The reaction BH3 → BH2* + H* (dissociative adsorption) on clean (110) surface of Mo (1.12 nm² cell) was studied in r2SCAN+rVV10, where its qB(reacting B, TS) equals 0.61 e and its qB(reacting H, TS) equals -0.39 e. Within r2SCAN+rVV10, the etch step ClF3(g) → ClF2 (near the surface, with no covalent bond to it) + F (on 1 B), where the ClF2 is held as an anion (ClF3 breaking its Cl-F bond) on monolayer h-BN (1.35 nm² cell) (remark: charges from the smooth valence density) is found to have an AIM atomic charge of the reacting B at the TS geometry of 2.31 e, an AIM atomic charge of the reacting N at the TS geometry of -2.26 e, an AIM atomic charge of the reacting Cl at the TS geometry of 0.84 e and an AIM atomic charge of the reacting F at the TS geometry of -0.52 e.